4H-SiC [P63mc], Cl on C's site next to interstitial F, 4H polytype, charge +1, spin 1/2, on the hexagonal site of C, about C1 symmetry
functional: DD-PBE0 on HSE06 geometries
sum of C atomic spin populations: 0.25 electrons
sum of Cl atomic spin populations: 0.02 electrons
sum of F atomic spin populations: 0.01 electrons
sum of Si atomic spin populations: 0.72 electrons

cubic diamond (C), substitutional Ge impurity complexed with a C interstitial (Ge_C–C_i), spin-1/2 center with charge +1 and roughly C1 symmetry
functional: PBEsol on HSE06 geometries
sum of C atomic spin populations: 0.99 electrons
sum of Ge atomic spin populations: 0.01 electrons

baddeleyite (ZrO2), C on the O site complexed with N on the O site (CO–NO), net charge 0, electron spin 1/2, host O sites with 4 bonds to Zr averaging 2.21 Å and 3 averaging 2.09 Å, symmetry close to C1
functional: r2SCAN on HSE06 geometries
remark: this charge is never the stable one
sum of C atomic spin populations: 0.35 electrons
sum of N atomic spin populations: 0.34 electrons
sum of O atomic spin populations: 0.12 electrons
sum of Zr atomic spin populations: 0.18 electrons